DFT results

Q: What does DFT-PBEsol give for LaPtGe2(0 0 1) (Cmcm) (4.4 Å film)?
A: The DOS near E_F (about ±0.2 eV) is 1.016 states/eV per atom.

Task: estimate the HSEsol result for a neutral indium antisite on the arsenic site (In_As) in Ta4InC2As (P-6m2) (32-atom cell).
Answer: DOS near E_F (about ±0.4 eV) 0.297 states/eV per atom

Task: estimate the BEEF-vdW result for Ni5AuInCo (Immm).
Answer: DOS near E_F (about ±0.4 eV) 1.156 states/eV per atom, spin polarisation of the electronic states near the Fermi level -55.66 % and largest single-site spin moment (m_max) 1.837 Bohr magnetons

Task: estimate the mBEEF result for Y8SbAs3Te4 (R-3m).
Answer: DOS near E_F (about ±0.4 eV) 0.362 states/eV per atom

Q: What does DFT-PBEsol give for Y2Fe3Si (P6_3/mmc)?
A: The elastic modulus C13 is 71.81 GPa, the elastic modulus C33 is 214.9 GPa, the elastic modulus C44 is 52.35 GPa, the largest single-site spin moment (m_max) is 1.583 Bohr magnetons, the ν (Hill average) is 0.282 and the v_L (polycrystal) is 5.632 km/s.

Q: What does DFT-r2SCAN give for Mg substituting for Ag in AgBi2O3F (P21/m) (1 in 4)?
A: The a is 7.606 Å, the lattice parameter b is 3.607 Å, the length of lattice vector c is 8.541 Å, the ⟨d_NN⟩ (dopant site, 2-fold coordination) is 1.979 Å and the relative change in mean atomic volume is -0.943 %.

Q: What does DFT-PBEsol give for AgPd5Al9 (R3)?
A: The V/N is 16.0 Å^3/atom.

Task: estimate the v2-sregTM result for a neutral vacant nickel site (Va_Ni) (next to 3 Ge, 5 Ni, 3 Ru and 3 Si) in Ru2Ni5Ge2Si2 (P3m1) (33-atom cell).
Answer: DOS near E_F (about ±0.4 eV) 0.610 states/eV per atom

Q: What does DFT-PBEsol give for Hf2ZnC(10-10) (P6_3/mmc) (8.4 Å film)?
A: The DOS near E_F (about ±0.2 eV) is 0.691 states/eV per atom.

Task: estimate the DFT-PBEsol result for Ni5PtAl2 (I4/mmm).
Answer: V/N 11.6 Å^3/atom

Q: What does DFT-r2SCAN give for a neutral Ba-on-Mg antisite (14-fold site) in Ba3SrMg4 (P4/mmm) (32-atom cell, from the pure elements)?
A: The formation energy E_f is 0.58 eV.

Task: estimate the r2SCAN+D3(BJ)-ATM result for VAlO3(0 0 1) (P2_1/m) (14.0 Å film) (remark: not the ground state).
Answer: largest single-site spin moment (m_max) 1.687 Bohr magnetons

Q: What does PET-OMat-S+D3(BJ) (machine-learned potential) give for Bi2In2Ga2Se9 (C2/m)?
A: The compression modulus is 38 GPa.

Q: What does r2SCAN+rVV10 give for scandium-site gallium (Ga_Sc) in spinel Sc2ZnO4 (1 in 8)?
A: The theoretical largest gap near E_F is 3.769 eV and the theoretical gap between the highest occupied and lowest unoccupied levels is 3.769 eV.

Task: estimate the r2SCAN+SOC result for TaN (I4_1md).
Answer: theoretical energy band gap 0.53 eV
In the lab, TaN (ε, hexagonal B35) shows a band gap of 0 eV (a metal, no gap).

Task: estimate the DFT-r2SCAN result for IrNi2Sb6(11-20) (P-31m) (13.3 Å film).
Answer: average nearest-neighbor distance ⟨d_NN⟩ 2.522 Å, film thickness (nucleus to nucleus) 12.21 Å and shortest interatomic distance 2.447 Å

Task: estimate the optPBE-vdW result for TiNi2Ga(1 1 0) (P4/mmm) (6.4 Å film) (remark: doubtful).
Answer: DOS near E_F (about ±0.2 eV) 0.891 states/eV per atom

Task: estimate the DFT-r2SCAN result for lead-site gallium (Ga_Pb) (site 1 of 3) in Pb3Sn2Se4Te (Cm) (1 in 9) (remark: doubtful: the cells may differ in a second way, such as a distortion that only some of them made, so their differences needn't come from the stated change).
Answer: a 7.665 Å, lattice parameter b 4.326 Å, length of lattice vector c 17.90 Å, ⟨d_NN⟩ (dopant site, 6-fold coordination) 3.030 Å and relative change in mean atomic volume -0.644 %

Task: estimate the DFT-HSE06 result for antimony-site phosphorus (P_Sb) (site 3 of 3) in GaAl5As3Sb3 (Pmm2) (1 in 6).
Answer: theoretical largest gap near E_F 1.472 eV and theoretical gap between the highest occupied and lowest unoccupied levels 1.472 eV

Q: What does WC give for a (100) slab of Ba2OHI (about 12 Å thick (on the ordered crystal's own axes), with Ca for the outermost Ba)?
A: The conduction band minimum below the vacuum level is 1.41 eV.

Task: estimate the rev-vdW-DF2 result for TiNb2Ru3(10-10) (P-3m1) (11.4 Å film).
Answer: work function Φ 4.20 eV

Task: estimate the DFT-PBEsol result for gold-site lithium (Li_Au) in δ-AuSn (P6_3/mmc) (1 in 16) (remark: doubtful).
Answer: DOS near E_F (about ±0.4 eV) 0.323 states/eV per atom

Task: estimate the DFT-r2SCAN result for Co2PtSi2(1 0 0) (P4/mbm) (6.6 Å film).
Answer: surface energy per unit area 1.86 J/m2

Task: estimate the DFT-HSE06 result for AgCuAl2S4(1 0 0) (I-42m) (13.3 Å film).
Answer: conduction band minimum below the vacuum level 4.88 eV